DFT (PBEsol) run on Ir (space group Fm-3m), A step (close-packed, with a square microfacet) on the (111) surface, unreconstructed, one layer high (remark: the same calculation in r2SCAN+rVV10 missed its lab check) finished: step-edge energy per unit length normalised by that of the close-packed B-type edge (triangular microfacet) = 1.13, formation energy per unit step length extrapolated to the non-interacting step limit from terrace widths between 6.3 and 13.3 Å = 264.3 meV/Å
r²SCAN+rVV10 on rescaled PBEsol geometries run on Cu (space group No. 225), [11̄2]-oriented step edge on the (110) face, non-reconstructed, one atomic layer in height (remark: this method missed its lab check; not converged with the slab's thickness or the k-mesh; sensitive to numerical error, as the lowest step costs so little) finished: edge energy per length divided by that of the step parallel to [11̄0] = 6.61